First-principles data

- Pd3Ni4 [R-3m], ISPIN = 1: PBEsol ΔE relative to the ferromagnetic (FM) start 71.11 meV per Ni atom